DFT results

C2H3AgClN (No. 11)
functional: r²SCAN+D3(BJ)
mean distance from the Ag site to its first shell of neighbours: 2.031 Å